free-electron attachment to gas-phase Al(OSiH3) producing the atomic aluminum anion and neutral SiH3O / PBE0-D3(BJ)//ωB97X-D3(BJ) (remark: not checked against measurements) / thermodynamic energy threshold E_thr at 0 K 5.18 eV
the gas-phase ion-pair formation e⁻ + SiHFClI → SiFClI⁺ + H⁻ + e⁻ / ωB97M-V//ωB97X-D3(BJ) (remark: not checked against measurements) / thermodynamic energy threshold E_thr at 0 K 10.86 eV
gas-phase dissociative ionization e⁻ + GaCl3(PMe3) → GaCl3 + PMe3⁺ + 2 e⁻ / ωB97M-V//ωB97X-D3(BJ) (remark: not checked against measurements) / thermodynamic energy threshold E_thr at 0 K 9.31 eV
electron-attachment-induced fragmentation of an isolated (CF3)2CHOH molecule into isomerized CF3CHOH⁻ and CF3, parent molecule: hexafluoroisopropanol / ωB97M-V//ωB97X-D3(BJ) (remark: not checked against measurements) / thermodynamic energy threshold E_thr at 0 K 1.51 eV
gas-phase ion-pair formation e⁻ + SiHMe → SiH⁺ + CH3⁻ + e⁻ / r2SCAN-D4//ωB97X-D3(BJ) (remark: not checked against measurements) / thermodynamic energy threshold E_thr at 0 K 11.24 eV
ionizing electron–IrO(OH) collision producing IrO + OH⁺ + 2e in the gas phase / B2GP-PLYP-D3(BJ)//ωB97X-D3(BJ) (remark: not checked against measurements; a ground state's spin is unsure) / thermodynamic energy threshold E_thr at 0 K 17.59 eV
GaH⁺ + Br + 2e⁻ channel in electron ionization of gaseous GaHBr / B2GP-PLYP-D3(BJ)//ωB97X-D3(BJ) (remark: not checked against measurements) / thermodynamic energy threshold E_thr at 0 K 10.75 eV
the gas-phase dissociative electron attachment e⁻ + GaHI2 → GaHI + I⁻ / B2GP-PLYP-D3(BJ)//ωB97X-D3(BJ) (remark: not checked against measurements) / thermodynamic energy threshold E_thr at 0 K 0.15 eV